When Ti2Si2MoC5 (space group P3m1) (P3m1-type order, 12% pairs of dissimilar atoms) is calculated with DFT (LDA) (remark: doubtful: it includes the strain energy of another functional's geometry), the E − E(P3m1 order, 25% unlike pairs) is 11.65 meV per atom.
When Cd5Hg3S8 (space group P3m1) (P3m1 order with 12% unlike pairs) is calculated with BEEF-vdW, the E − E(P3m1 order, 25% unlike pairs) is -0.601 meV per atom.